DFT results

Compound  Symmetry  System  Theory  Remark  E_f [eV]
Mg3S2Se  Cc  neutral Se-on-S antisite (site 2 of 2), 72-atom cell, from the pure elements  HSE06  doubtful: it includes the strain energy of another functional's geometry  0.28